gaseous AlFBr, name: bromofluoroaluminium by ωB97M-V without VV10//ωB97X-D3(BJ) -> dipole moment 1.80 D
pair of neutral Al and Tl atoms in vacuum, lowest state identified, negative values mean the thallium end is negative by scalar-relativistic r2SCAN -> μ(R = 0.25 Å) -4.31 D, μ(R = 0.3 Å) -5.11 D, μ(R = 0.35 Å) -2.64 D, μ(R = 0.4 Å) -1.37 D, μ(R = 0.45 Å) -0.31 D, μ(R = 0.5 Å) 0.72 D
gaseous TiC9ClH21O3, the monomer of Ti2(OiPr)6Cl2, from the crystal with space group P43212, 4 formula units per primitive cell by rev-vdW-DF2 -> dipole moment 4.50 D
gaseous Zn(Et)2, from the crystal with space group I41md, 2 formula units per primitive cell by rev-vdW-DF2 -> dipole moment 0.17 D, average Zn-C bond distance 1.950 Å
gaseous SnH3(SH) by PBE0-D3(BJ) -> dipole moment 1.50 D, HOMO energy level -7.29 eV, calculated H-L gap 6.51 eV, ZPVE 76.3 kJ mol⁻¹, S°(298 K) 301 J/(mol K), calculated harmonic wavenumber of the strongest IR absorption band 1945 cm⁻¹
gaseous [Sr(NMe2)2]2 by PBE0-D3(BJ) -> dipole moment 9.49 D, HOMO energy level -4.01 eV, calculated H-L gap 2.65 eV, ZPVE 836.8 kJ mol⁻¹, S°(298 K) 699 J/(mol K), calculated harmonic wavenumber of the strongest IR absorption band 2867 cm⁻¹
gaseous BH3(NH3), name: amminetrihydridoboron by ωB97M-V without VV10//ωB97X-D3(BJ) -> dipole moment 5.32 D
gaseous RuCl(NH2), name: amidochlororuthenium by ωB97M-V without VV10//ωB97X-D3(BJ) -> dipole moment 3.60 D